crystal  space group  system  functional  remark  result
monoclinic IrNi3Si4  Cc, no. 9  under uniaxial strain of +1.6% in the [001] direction  r2SCAN meta-GGA  -  density of states within about 0.4 eV of the Fermi level 0.258 states/eV per atom; energy relative to the unstrained cell 2.763 meV/atom; uniaxial stress, positive in tension 3.971 GPa
IrNi3Si8  R-3m  +2.4% biaxial strain in the (0001) plane  rev-vdW-DF2  -  density of states within about 0.4 eV of the Fermi level 0.291 states/eV per atom
TaW3Se8  Imm2  -  rev-vdW-DF2  doubtful  density of states within about 0.4 eV of the Fermi level 0.262 states/eV per atom
Nb2TiVO8  Cm  -  DFT (PBEsol)  -  density of states within about 0.4 eV of the Fermi level 0.398 states/eV per atom; spin polarisation near the Fermi level 61.95 %; largest spin moment on one atom 1.244 μB
monoclinic Sn2Si4C5Ge  Cm, no. 8  shear strain of +4.5% between the [010] and [100] directions  rev-vdW-DF2  -  density of states within about 0.4 eV of the Fermi level 0.111 states/eV per atom; energy relative to the unstrained cell 7.659 meV/atom; shear stress 3.897 GPa
tetragonal WMoSi4  I4_1/amd, no. 141  -  r2SCAN meta-GGA  -  density of states within about 0.4 eV of the Fermi level 0.095 states/eV per atom
Ti2IrNiSi2  Pmn21  +3% biaxial strain in the (100) plane  DFT-LDA  -  density of states within about 0.4 eV of the Fermi level 0.681 states/eV per atom
hexagonal AlB3N4  P-6m2, no. 187  at p = 8 GPa  rev-vdW-DF2  -  density of states within about 0.4 eV of the Fermi level 0.172 states/eV per atom
monoclinic Hf5SnN6  C2/m, no. 12  -  revPBE  -  density of states within about 0.4 eV of the Fermi level 0.284 states/eV per atom
orthorhombic TaReS2Te2  Imm2, no. 44  +3% biaxial strain parallel to (010)  DFT (PBE)  -  density of states within about 0.4 eV of the Fermi level 0.505 states/eV per atom
cubic FeNi2O4  Fd-3m, no. 227  +0.8% biaxial strain parallel to (001)  DFT (PBEsol)  doubtful  density of states within about 0.4 eV of the Fermi level 0.818 states/eV per atom
monoclinic Ti4PtNi3Si4  Pm, no. 6  +1.2% biaxial strain parallel to (001)  vdW-DF-cx  doubtful: the average over energy may be far from the value at the Fermi level itself, and can even change the other way  density of states within about 0.4 eV of the Fermi level 0.533 states/eV per atom